DFT results

crystal  symmetry  system  measured  functional  remark  result
Ba1 Mg5 Pt2  No. 71  -  -  LDA  -  density of states N(E) averaged over approximately EF ± 0.2 eV 0.538 states/eV per atom
IrP2 (iridium diphosphide)  No. 14  (010) facet, 8.7 Å thick layer  -  r2SCAN+D3(BJ)-ATM  -  γ_surf 2.12 J m⁻²
Ir3 V1  No. 221  vanadium-site platinum (Pt_V), 1-in-8 replacement  -  r2SCAN+rVV10  -  density of states N(E) averaged over approximately EF ± 0.4 eV 0.665 states/eV per atom
C7 Si6 Ta1  No. 160  carbon-site nitrogen (NC) (site 2 of 7), 14.3% N doping  -  GGA-PBEsol  -  density of states N(E) averaged over approximately EF ± 0.4 eV 0.171 states/eV per atom
Al1 As4 Ca4 Ga3 O4  No. 8  -  -  HISS  -  calculated E_gap 2.68 eV
Cu3 O4 Sr1  No. 123  neutral copper vacancy (VCu) (site 1 of 2), 32-atom supercell, elemental reference states  -  PET-OMat-S (machine-learned potential)  -  formation enthalpy 1.46 eV
Nb1 Ti3  No. 38  (010) facet, 4.7 Å thick layer  -  GGA-PBEsol  -  E_vac − EF 3.50 eV
Co1 Ga2  No. 70  cobalt-site iron (FeCo), 1-in-12 replacement  -  GGA-PBEsol  -  density of states N(E) averaged over approximately EF ± 0.4 eV 0.648 states/eV per atom; electron spin polarization in an energy window around EF -7.89 %; M_tot per cell 2.64 μ_B; largest single-site spin moment (m_max) 1.677 μ_B
Nb6 Pt1 V1  No. 139  neutral platinum vacancy (Vac_Pt), supercell of 32 atoms  -  GGA-PBEsol  -  density of states N(E) averaged over approximately EF ± 0.4 eV 1.044 states/eV per atom
C2 Hf3 N5 Nb4  No. 8  -  -  r²SCAN  -  a-axis lattice constant 13.94 Å; lattice parameter b 3.158 Å; c 7.851 Å
TaRh2Ga  P4/mmm  -  -  PET-OMat-S (machine-learned potential)  without LO-TO splitting  maximum zone-center phonon frequency (no LO-TO splitting) 212 cm-1
Be1 Cd1 Hg1 S3  No. 156  -  -  MACE-MPA-0 (machine-learned potential)  -  G_Hill 17.39 GPa; Young's modulus (Voigt–Reuss–Hill average) 47.41 GPa; stiffness matrix element C11 77.10 GPa; stiffness matrix element C12 44.82 GPa; stiffness matrix element C13 38.79 GPa; stiffness matrix element C33 128.5 GPa
Ba2 Nb1 O4  No. 139  -  -  r²SCAN  -  V/N 16.1 Å^3/atom
Al5 Ga3 P8  No. 38  neutral phosphorus interstitial (P_i), 32-atom supercell, elemental reference states  -  r²SCAN  -  formation enthalpy 3.73 eV
Ge1 Nb1 Pd1  No. 189  neutral palladium-on-germanium antisite (PdGe) (next to 3 Nb and 6 Pd), 27-atom supercell, elemental reference states  -  MS-PBEl  doubtful: it includes the strain energy of another functional's geometry  formation enthalpy 1.06 eV
C11b Ti2Pd  -  palladium-site tungsten (WPd), 11.1% W doping  -  r²SCAN  -  density of states N(E) averaged over approximately EF ± 0.4 eV 0.748 states/eV per atom
hexagonal zinc monoselenide  -  zinc-site tungsten (WZn), 1-in-18 replacement  -  HSE06  -  calculated HOMO-LUMO gap 0.000 eV; M_tot per cell 4 μ_B; largest single-site spin moment (m_max) 2.616 μ_B
H2 Hf2 Pd1  No. 139  (101) facet, 12.2 Å thick layer  -  r²SCAN  -  density of states N(E) averaged over approximately EF ± 0.2 eV 0.556 states/eV per atom
orthorhombic silicon(IV) selenide  No. 72  silicon-site magnesium (MgSi), 1-in-12 replacement  -  r2SCAN+rVV10  doubtful: it includes the strain energy of another functional's geometry  energy of substitution 0.89 eV
Ir5 Mo2 Pt1  No. 38  molybdenum-site tungsten (WMo) (site 2 of 2), 1-in-8 replacement  -  r2SCAN+SOC  -  density of states N(E) averaged over approximately EF ± 0.4 eV 0.717 states/eV per atom
Ir5 Mg1 Sc6  No. 12  iridium-site manganese (MnIr) (site 1 of 3), 1-in-10 replacement  -  r2SCAN+rVV10  -  density of states N(E) averaged over approximately EF ± 0.4 eV 0.497 states/eV per atom
Ir1 Mo1  -  (110) surface slab, roughly 10 Å in thickness, corresponding to a {100} face of the cubic parent  -  vdW-DF3-opt2  -  density of states N(E) averaged over approximately EF ± 0.2 eV 1.020 states/eV per atom
TiAl3N4  I4/mmm  (100) surface, 4.1 Å film  -  PBEsol+DMFT  -  largest long-lived d-shell local moment in the paramagnetic state 0.933 μ_B; max. d-shell μ_inst 1.417 μ_B
GaS  Pnnm  (001) surface, 10.9 Å film  GaS (P63/mmc): ionisation energy 6.5 eV  HSE06  -  ionization energy 5.84 eV